DFT results

Calculations on the yttrium aluminum nitride YAl4N5 (space group I4/m) with DFT (PBEsol) yield a bulk modulus B of 221 GPa.

With MACE-MPA-0 (machine-learned potential), we obtain for the Ru-Rh-Al compound RuRhAl (space group P3m1) a bulk modulus B of 232 GPa.

With PW91, we obtain for the La-In compound LaIn3 (space group Pm-3m) a bulk modulus B of 50 GPa.

Measurements on Au (Fm-3m) find a bulk modulus of 166 GPa (298 K). Calculations on Au (space group Fm-3m) with DFT-LDA yield a bulk modulus B of 178 GPa.